* HfVSn3S10 (P3m1, trigonal): HLE17 max. atomic spin moment ms 2.046 μ_B